Crystal  Space group  Functional  Remark  Harmonic mean of the directional hole effective masses [m₀]
monoclinic HfY2GeO7  #8  r2SCAN  doubtful  3.910
rhombohedral AgAsO3  #160  PBE  doubtful: it relaxed to a cell whose proportions differ from the given one's by over 8%  6.780
orthorhombic Zn6SeSTe4  #21  r2SCAN  -  0.252
orthorhombic SrTiO3 (strontium titanium trioxide)  #38  RPBE  -  1.329